DFT results

amorphous oxide of In and Ga in the atomic ratio 1:5, O atom (bonded to 3 Ga; 2.55 Å from the defect) at an O vacancy holding one H (charge +1; as H on metal; the missing O was bonded to 1 In and 2 Ga; nearest metals Ga at 1.7 Å, In at 2.2 Å, Ga at 2.8 Å, Ga at 3.0 Å and Ga at 3.3 Å); LAK on r2SCAN geometries (remark: such values missed their lab check; a learned potential made the glass; includes a lasting rearrangement of the glass); ¹⁷O quadrupole coupling constant (C_Q): 4.49 MHz